First-principles data

[DLPNO-CCSD(T)/CBS//B3LYP-D4 plus ωB97M-V/SMD solvation] wet-etch reaction in which aqueous OH⁻ breaks the Si-Si bond of silicon modeled as a SiH(SiH3)2-SiH3 cluster, 3 further explicit waters, etchant at 1 mol/L, associative path (remark: this method missed its lab check): effective activation Gibbs energy at 25 °C (maximum rise above the lowest preceding minimum, reactants included) = 63.8 kJ/mol, log10 of the per-bond transition state theory rate in s⁻¹ at 25 °C in 1 M etchant = 1.6
[ωB97M-V/C-PCM//B3LYP-D4] HCl-induced splitting of Al(OH)2(H2O)-NHAl(OH)2(H2O) (AlN model cluster) at its Al–N bond under aqueous conditions, 3 further explicit waters, etchant at 1 mol/L, its parts already together, an alternative to the lowest path found, a path on which the metal first binds the new group (remark: this method missed its lab check; the metal has fewer neighbors than in many solids, so may react far more easily than its film; the metal may hold too few waters; ωB97M-V's barriers on metals are below measured ones; forms with a further bridge, which can be much lower, were left out): effective activation Gibbs energy at 25 °C (maximum rise above the lowest preceding minimum, reactants included) = 59.2 kJ/mol
[LC-ωPBE-D3(BJ)/SMD//B3LYP-D4] aqueous cleavage of the Si-O bond of SiF-O at a corner of the prism Si6O9, on the edge between its two triangles, whose other corners bear H (a cluster model of SiO2) by HF with H3O⁺, 3 further explicit waters, etchant at 1 mol/L, its parts already together, associative path (remark: this method missed its lab check): effective activation Gibbs energy at 25 °C (maximum rise above the lowest preceding minimum, reactants included) = 69.2 kJ/mol, log₁₀(k_TST/s⁻¹) per bond (25 °C, [preassociated etchant] = 1 M) = 0.7
[PBE0-D3(BJ)/SMD//B3LYP-D4] the aqueous cleavage of the Si-Si bond of SiH2-SiH2 in the ring SiH2(SiH2)5 (a cluster model of amorphous silicon) by HF, 3 further explicit waters, etchant at 1 mol/L, associative path (remark: this method missed its lab check): effective activation Gibbs energy at 25 °C (maximum rise above the lowest preceding minimum, reactants included) = 106.2 kJ/mol, log10 of the per-bond transition state theory rate in s⁻¹ at 25 °C in 1 M etchant = -5.8
[PBE0-D3(BJ)/SMD//B3LYP-D4] oxidation of the Si–H bond in the silicon cluster model Si(SiH3)(OH)2–H by ClO⁻ in aqueous solution, 3 further explicit waters, etchant at 1 mol/L, multistep oxidation (remark: this method missed its lab check; only the oxidant's O transfer was searched, and its Cl transfer may be much faster): effective activation Gibbs energy at 25 °C (maximum rise above the lowest preceding minimum, reactants included) = 53.7 kJ/mol, log10 of the per-bond transition state theory rate in s⁻¹ at 25 °C in 1 M etchant = 3.4
[ωB97M-V/C-PCM//B3LYP-D4] H2O2/HCl oxidation of the Ge-Ge bond in GeH(OH)2-GeH3, a cluster model of germanium, in water, 3 further explicit waters, etchant at 1 mol/L, its parts already together, multistep oxidation (remark: this method missed its lab check; B3LYP-D4 and ωB97M-V disagree, so the saddle may be misplaced; probably too high, as this functional overestimates saddles with a long O-O bond; ωB97M-V's barriers for Ge and SiGe are far above those from measured etch rates): effective activation Gibbs energy at 25 °C (maximum rise above the lowest preceding minimum, reactants included) = 140.4 kJ/mol, log₁₀(k_TST/s⁻¹) per bond (25 °C, [preassociated etchant] = 1 M) = -11.8
[LC-ωPBE-D3(BJ)/SMD//B3LYP-D4] aqueous-phase scission of the germanium–silicon bond in Ge(SiH3)(OH)2-SiH3 (a molecular model for SiGe) by the OH⁻ ion, 2 further explicit waters, etchant at 1 mol/L, associative path (remark: this method missed its lab check; ωB97M-V's barriers for Ge and SiGe are far above those from measured etch rates): effective activation Gibbs energy at 25 °C (maximum rise above the lowest preceding minimum, reactants included) = 74.8 kJ/mol, log10 of the per-bond transition state theory rate in s⁻¹ at 25 °C in 1 M etchant = -0.3
[PBE0-D3(BJ)/SMD//B3LYP-D4] attack of F⁻(aq) that cleaves the Sn–O linkage in SnF3–OSi(OH)3 (a molecular model of tin silicate), 3 further explicit waters, etchant at 1 mol/L, a path on which the metal first binds the new group (remark: this method missed its lab check; rough, as its top isn't a saddle; the metal has fewer neighbors than in many solids, so may react far more easily than its film; the metal may hold too few waters; ωB97M-V's barriers on metals are below measured ones; forms with a further bridge, which can be much lower, were left out): effective activation Gibbs energy at 25 °C (maximum rise above the lowest preceding minimum, reactants included) = 62.7 kJ/mol, log10 of the per-bond transition state theory rate in s⁻¹ at 25 °C in 1 M etchant = 1.8
[ωB97M-V/SMD//B3LYP-D4] OH⁻ attack on Si(SiH3)3–Br (molecular model of silicon after a halogen etch) in water with rupture of the Si–Br bond, no further explicit waters, etchant at 1 mol/L, direct path with no adduct (remark: this method missed its lab check; rough, as its top isn't a saddle; with so few waters the barrier may be far off): effective activation Gibbs energy at 25 °C (maximum rise above the lowest preceding minimum, reactants included) = 19.0 kJ/mol, log10 of the per-bond transition state theory rate in s⁻¹ at 25 °C in 1 M etchant = 9.5, log_10 of the per-bond second-order Eyring rate constant (M⁻¹ s⁻¹) at 25 °C in the dilute limit = 9.5
[ωB97M-V/C-PCM//B3LYP-D4] cleavage of the Ge-H bond of Ge(GeH3)3-H (a cluster model of germanium) by HF2⁻ with NH4⁺ in aqueous solution, 3 further explicit waters, etchant at 1 mol/L, its parts already together, direct path with no adduct (remark: this method missed its lab check; ωB97M-V's barriers for Ge and SiGe are far above those from measured etch rates): effective activation Gibbs energy at 25 °C (maximum rise above the lowest preceding minimum, reactants included) = 147.2 kJ/mol, log₁₀(k_TST/s⁻¹) per bond (25 °C, [preassociated etchant] = 1 M) = -13.0
[LC-ωPBE-D3(BJ)/SMD//B3LYP-D4] aqueous cleavage of the Ge-Si bond of Ge(OH)-Si at a corner of a ten-atom cage cut from silicon and capped with H, as on a (111) face, with Si elsewhere (a cluster model of SiGe) by OH⁻, 3 further explicit waters, etchant at 1 mol/L, an alternative to the lowest path found, associative path (remark: this method missed its lab check; ωB97M-V's barriers for Ge and SiGe are far above those from measured etch rates): effective activation Gibbs energy at 25 °C (maximum rise above the lowest preceding minimum, reactants included) = 117.4 kJ/mol
[PBE0-D3(BJ)/SMD//B3LYP-D4] H3PO4-induced splitting of Zn(OH)(H2O)2-SH (ZnS model cluster) at its Zn–S bond under aqueous conditions, 3 further explicit waters, etchant at 1 mol/L, a second alternative to the lowest path found, a path on which the metal first binds the new group (remark: this method missed its lab check; the metal has fewer neighbors than in many solids, so may react far more easily than its film; the metal may hold too few waters; ωB97M-V's barriers on metals are below measured ones): effective activation Gibbs energy at 25 °C (maximum rise above the lowest preceding minimum, reactants included) = 73.6 kJ/mol